Q: What does BLYP give for the zircon-type YCrO$_4$ (110) surface (7.5 Å film) (remark: doubtful: it includes the strain energy of another functional's geometry)?
A: The surface energy γ is 0.6 J m-2.

Q: What does r2SCAN+SOC give for the (010) surface of YZrSe3 in P21/m (3.8 Å film)?
A: The surface energy γ is 0.4 J m-2.

Q: What does r2SCAN give for the CaPb$_2$Te$_3$ (010) surface in Immm (12.8 Å film)?
A: The surface energy γ is 0.2 J m-2.

Task: estimate the r2SCAN result for the (110) surface of MoMn2Al in Fm-3m (4.1 Å film) (remark: doubtful).
Answer: surface energy γ 1.9 J m-2

Task: estimate the r2SCAN+rVV10 result for the Y$_2$RhGa$_3$ (10$\bar{1}$0) surface in P6$_3$/mmc (9.4 Å film).
Answer: surface energy γ 1.3 J m-2

Task: estimate the r2SCAN+SOC result for an AuY5Te4(001) slab in I4/m, no. 87 (12.1 Å thick layer) (remark: doubtful: it includes the strain energy of another functional's geometry).
Answer: surface energy γ 0.5 J m-2

Task: estimate the HSE06 result for the (11-20) surface of Pb2SnSeTe2 in P3m1 (11.1 Å film).
Answer: surface energy γ 0.3 J m-2

Q: What does PET-OMAD-S (machine-learned potential) give for the CaAuCuGe$_2$ (100) surface in I$\bar{4}$m2 (10.6 Å film)?
A: The surface energy γ is 0.9 J m-2.

Task: estimate the PET-OMat-S (machine-learned potential) result for the Ca$_8$PN$_4$ (001) surface in F$\bar{4}$3m (5.2 Å film).
Answer: surface energy γ 0.4 J m-2

Q: What does r2SCAN+rVV10 give for the (100) surface of Ru4FeIr4 in I4/mmm (8.0 Å film) (remark: doubtful: it includes the strain energy of another functional's geometry)?
A: The surface energy γ is 3.5 J m-2.

Q: What does PET-MAD-S 1.6 (machine-learned potential) give for the Ba$_2$SrPd (010) surface in Immm (6.1 Å film)?
A: The surface energy γ is 0.4 J m-2.

Task: estimate the r2SCAN result for the (0001) surface of Nb4VSn2 in R-3m (13.1 Å film).
Answer: surface energy γ 2.6 J m-2

Q: What does r2SCAN give for the Y$_3$PTe$_2$ (10$\bar{1}$0) surface in P$\bar{3}$m1 (3.6 Å film)?
A: The surface energy γ is 1.0 J m-2.

Q: What does PBEsol+SOC give for the PuOF (100) surface in P4/nmm (7.8 Å film)?
A: The surface energy γ is 0.9 J m-2.

Q: What does PET-OMat-S (machine-learned potential) give for the Zr$_4$NiS$_8$ (100) surface in C2/m (12.5 Å film)?
A: The surface energy γ is 1.2 J m-2.

Q: What does PBEsol give for the Nb$_2$WMo$_8$ (001) surface in C2/m (20.4 Å film)?
A: The surface energy γ is 3.4 J m-2.

Q: What does HSE06 give for the (001) surface of Ru4Ni3 in C2/m (7.6 Å film) (remark: doubtful: it includes the strain energy of another functional's geometry)?
A: The surface energy γ is 2.7 J m-2.

Q: What does PBEsol give for the WAlO$_4$ (010) surface in Cmmm (10.0 Å film)?
A: The surface energy γ is 0.9 J m-2.

Task: estimate the MS1 result for the (100) surface of BaIrCu in C2/m (15.9 Å film) (remark: doubtful: it includes the strain energy of another functional's geometry).
Answer: surface energy γ 0.5 J m-2

Task: estimate the HSE12+SOC result for the MgScHfFe (110) surface in P4mm (8.6 Å film) (remark: doubtful: it includes the strain energy of another functional's geometry).
Answer: surface energy γ 1.5 J m-2

Q: What does PET-MAD-S 1.6 (machine-learned potential) give for the (110) surface of ZrTaC in C2/m (9.1 Å film)?
A: The surface energy γ is 2.9 J m-2.

Task: estimate the HSEsol result for the Fe$_2$Pt$_3$Ni (110) surface in P4/mmm (3.8 Å film) (remark: doubtful: it includes the strain energy of another functional's geometry).
Answer: surface energy γ 2.2 J m-2

Task: estimate the HSE06 result for the Pd$_4$Au$_3$Sn$_2$ (010) surface in C2/m (6.2 Å film) (remark: doubtful: it includes the strain energy of another functional's geometry).
Answer: surface energy γ 1.1 J m-2

Q: What does MACE-MPA-0 (machine-learned potential) give for the MgH$_2$OCl$_2$ (100) surface in Pnma (4.4 Å film)?
A: The surface energy γ is 0.2 J m-2.

Task: estimate the HSE06 result for the HfTa$_2$NbC$_4$ (11$\bar{2}$0) surface in R3m (4.8 Å film) (remark: doubtful: it includes the strain energy of another functional's geometry).
Answer: surface energy γ 3.8 J m-2

Task: estimate the rigid-ion Morse (force field) result for the ZrSnO$_4$ (010) surface in C2/c (10.6 Å film).
Answer: surface energy γ 1.0 J m-2

Task: estimate the r2SCAN result for the Y$_5$Pd$_4$Ga (110) surface in P4/mmm (9.8 Å film).
Answer: surface energy γ 1.1 J m-2

Task: estimate the TM result for the Cu$_2$HfS$_2$Se (001) surface in C2/m (19.9 Å film) (remark: doubtful: it includes the strain energy of another functional's geometry).
Answer: surface energy γ 0.5 J m-2

Q: What does CHGNet 0.3.0 (machine-learned potential) give for the L12 TiRh$_3$ (111) surface (8.8 Å film)?
A: The surface energy γ is 1.3 J m-2.

Q: What does PBEsol give for the K$_4$NaAt$_5$ (11$\bar{2}$0) surface in R$\bar{3}$m (5.0 Å film)?
A: The surface energy γ is 0.2 J m-2.

Task: estimate the AM05 result for the (10-10) surface of Ba2SrS3 in P-3m1 (15.2 Å film).
Answer: surface energy γ 1.0 J m-2

Q: What does LDA give for the BaMgAuGa$_2$ (100) surface in Imm2 (8.9 Å film) (remark: doubtful: it includes the strain energy of another functional's geometry)?
A: The surface energy γ is 0.9 J m-2.